Calculated properties

tetragonal Pt2SSe (P-4m2, #115), uniaxially strained by -1% along [110]; PBEsol; energy relative to the unstrained structure 0.240 meV atom⁻¹; uniaxial stress σ (positive in tension) -0.321 GPa
rhombohedral AgIPbSe (R3m, #160); PBE0; theoretical energy gap 2.4 eV
tetragonal AgHf2W (P4/mmm, #123); r2SCAN+rVV10; volume 19 Å³ per atom
rhombohedral AsGaO3 (R3m, #160); r2SCAN+D3(BJ)-ATM; volume 12 Å³ per atom
trigonal C5CrSi3Ti (P3m1, #156); r2SCAN (remark: without LO-TO splitting); top zone-centre optical mode 830 cm-1
tetragonal AgCuSc2Se4 (I-42m, #121); r2SCAN (remark: without LO-TO splitting); top zone-centre optical mode 274 cm-1
ZrWIr6 (P-6m2); PET-OMat-S (machine-learned potential); volume 15 Å³ per atom
orthorhombic Al2NiTi (Cmcm, #63); PBEsol (remark: doubtful: the average over energy may be far from the value at the Fermi level itself, and can even change the other way); density of states within about 0.2 eV of the Fermi energy 0.570 states/eV per atom